DFT results

Formula & System & Functional & Remark & Adsorption energy (negative if bound) [eV] \\
\hline
adsorbed SH on alpha-cristobalite SiO$_2$(101), 4.9 single SiOH/nm² & coverage 0.61 per nm², intact & rev-vdW-DF2//r2SCAN+rVV10 & the same calculation in r2SCAN+rVV10 missed its lab check & -0.40 \\